DFT results

Calculations on KErO2 (R-3m) with GGA-PBEsol (remark: doubtful: the run may have ended in a false, metastable or unconverged electronic or spin state) yield a D(E) averaged from about 0.2 eV below to about 0.2 eV above EF of 1.424 states/eV per atom, a mean carrier speed at the Fermi energy of 0.483 10⁵ m/s and a spin polarisation near the Fermi level of -100 %.

With r²SCAN, we obtain for Ag3Mn (I4/mmm) (at the lattice parameters of MnPd3) a D(E) averaged from about 0.2 eV below to about 0.2 eV above EF of 0.380 states/eV per atom, a spin polarisation near the Fermi level of -31.56 % and a maximum spin magnetic moment on a single atom of 4.296 Bohr magnetons.

Calculations on tungsten trichloride (Pm-3m) with WC (remark: doubtful: a missing or small moment may come from starting with too little spin, or none) yield a D(E) averaged from about 0.2 eV below to about 0.2 eV above EF of 0.980 states/eV per atom and a mean carrier speed at the Fermi energy of 4.514 10⁵ m/s.

Calculations on BiSn3Cu4Ba2 (P-4m2) (+1% biaxial strain parallel to (100)) with GGA-PBEsol (remark: doubtful) yield a D(E) averaged from about 0.2 eV below to about 0.2 eV above EF of 0.534 states/eV per atom.

With r2SCAN+D3(BJ), we obtain for AuCaAs (P-6m2) (uniaxial strain ε = -2.4% along [1-100]) a D(E) averaged from about 0.2 eV below to about 0.2 eV above EF of 0.236 states/eV per atom and a mean carrier speed at the Fermi energy of 4.476 10⁵ m/s.

With GGA-PBEsol, we obtain for Ru3Mn (Pmmn) (-1.2% biaxial strain parallel to (001)) a D(E) averaged from about 0.2 eV below to about 0.2 eV above EF of 0.896 states/eV per atom, a total energy per atom referenced to zero strain of 8.034 meV/atom and an average in-plane normal stress (+ tensile, − compressive) of -8.590 GPa.

Calculations on GaZnNi4Hf2 (P-3m1) (uniaxial strain ε = +1.6% along [1-100]) with mBEEF yield a D(E) averaged from about 0.2 eV below to about 0.2 eV above EF of 0.614 states/eV per atom.

Calculations on MoPt2 (Immm) with MS-PBEl yield a D(E) averaged from about 0.2 eV below to about 0.2 eV above EF of 0.576 states/eV per atom and a mean carrier speed at the Fermi energy of 5.648 10⁵ m/s.

With SOGGA, we obtain for Ga5N3As2 (Cm) a D(E) averaged from about 0.2 eV below to about 0.2 eV above EF of 0.060 states/eV per atom.

Calculations on Nb3Sb2 (R-3m) (at 2 GPa) with GGA-PBEsol yield a D(E) averaged from about 0.2 eV below to about 0.2 eV above EF of 0.704 states/eV per atom.

With LAK, we obtain for ScMgSi6 (P4/mmm) (at the lattice parameters of MgScGa6) a D(E) averaged from about 0.2 eV below to about 0.2 eV above EF of 0.334 states/eV per atom.

Calculations on CoIr2W (Amm2) with r²SCAN yield a D(E) averaged from about 0.2 eV below to about 0.2 eV above EF of 0.447 states/eV per atom, a spin polarisation near the Fermi level of 18.45 %, a Hill shear modulus of 174.2 GPa, a Young's modulus (Voigt–Reuss–Hill average) of 443.4 GPa, a maximum spin magnetic moment on a single atom of 1.494 Bohr magnetons and a polycrystalline Poisson's ratio ν (Hill average) of 0.272.